DFT results

Within PBE, ScLuGeSiO7 in P1, no. 1 (remark: doubtful: it includes the strain energy of another functional's geometry) is found to have an energy of formation of -2.8 eV/atom.
Within PBEsol, the (0001) surface of hexagonal diamond silicon (9.5 Å film, hydrogen-capped) is found to have an electron affinity of 3.8 eV.
A neutral cadmium vacancy defect (Vac_Cd) in a sheet of cadmium bromide (36-atom cell) was studied in PBEsol, where its ionization energy equals 7.3 eV.
Within PBEsol, the (001) surface of Mn2ZnS3 in Immm (16.0 Å film) (remark: not the ground state) is found to have a density of states within about 0.2 eV of the Fermi level of 0.439 states/eV per atom, a spin polarisation near the Fermi level of -16.55 % and a largest spin moment on one atom of 3.905 μB.
Within PBEsol, ordered Sc0.5In0.5N in P4/mmm, no. 123 is found to have a volume of 12 Å³/atom.
AlZr2Hf2ScN2 in P3m1, no. 156 was studied in PBE+rVV10L, where its computed band gap equals 0.0 eV.
AuCo3 in Pm-3m, no. 221 was studied in PBE (remark: doubtful: it includes the strain energy of another functional's geometry), where its energy of formation equals 0.2 eV/atom.
The (001) surface of cesium strontium bromide in Pnma, no. 62 (8.1 Å film) was studied in PBEsol, where its surface energy equals 0.2 J/m2.
Within revTPSS, a neutral nitrogen-on-germanium antisite (N_Ge) in ordered Ge1.5Si1.5N4 in P-6, no. 174 (28-atom cell) is found to have a net spin moment of the cell of 1 μB and a largest spin moment on one atom of 0.391 μB.
Within rev-vdW-DF2, the (110) surface of CoHfSi in F-43m, no. 216 (10.2 Å film) is found to have a net moment of 0.0 μB/atom.
The (110) surface of magnesium oxide in F-43m, no. 216 (6.5 Å film) was studied in AM05, where its electron affinity equals 2.4 eV. Experiment gives MgO (Fm-3m) an electron affinity of 1.2 eV.
ordered Al0.25In0.75P in P-43m, no. 215 was studied in PET-OMat-S (machine-learned potential), where its volume equals 25 Å³/atom.
The (11-20) surface of KCaCO3F in P-6m2 (7.7 Å film) was studied in r2SCAN+D3(BJ)-ATM, where its surface energy equals 0.6 J/m2.
A neutral Sn vacancy (site 2 of 2) in PdAuSn8 in C2 (30-atom cell, from the pure elements) was studied in r²SCAN (remark: doubtful: it includes the strain energy of another functional's geometry), where its defect formation energy equals 0.7 eV.
Pt4FeY in P-6m2, no. 187 was studied in PBEsol, where its net moment equals 0.4 μB/atom.
Within LDA, the (11-20) surface of Al2Ga2InSb5 in R3m, no. 160 (8.8 Å film) is found to have a computed smallest direct gap of 1.038 eV.
The neutral lutetium self-interstitial (Lu_i) in ScLuSi2O7 in C2, no. 5 (33-atom cell) was studied in r2SCAN+rVV10, where its net spin moment of the cell equals 1 μB and its largest spin moment on one atom equals 0.146 μB.
Within SevenNet-l3i5 (machine-learned potential), NbLiS3 in R3c, no. 161 is found to have an energy of formation of -0.9 eV/atom.
Cl substituting for O (site 1 of 3) in BaSrTa2O6 in P4/mmm (1 in 24) was studied in SevenNet-0 (machine-learned potential), where its substitution energy equals 4.5 eV.
The (010) surface of marcasite-type nickel diantimonide (15.9 Å film) was studied in r²SCAN, where its density of states within about 0.2 eV of the Fermi level equals 0.458 states/eV per atom.
The (11-20) surface of MnSiSb2 in P3m1 (6.0 Å film) was studied in LDA, where its density of states within about 0.2 eV of the Fermi level equals 0.422 states/eV per atom, its spin polarisation near the Fermi level equals 37.46 % and its largest spin moment on one atom equals 4.214 μB.
Within r2SCAN+rVV10, a neutral Ta vacancy in α-Ta2C in P-3m1 (27-atom cell) is found to have a density of states within about 0.4 eV of the Fermi level of 0.369 states/eV per atom.
Within PBEsol, the (001) surface of tetragonal gamma-lithium aluminate (6.3 Å film) is found to have an electron affinity of 2.5 eV.
A neutral gallium-on-indium antisite (Ga_In) in Ga2InAs3 in Cm, no. 8 (30-atom cell, from the pure elements) was studied in LDA, where its defect formation energy equals -0.2 eV.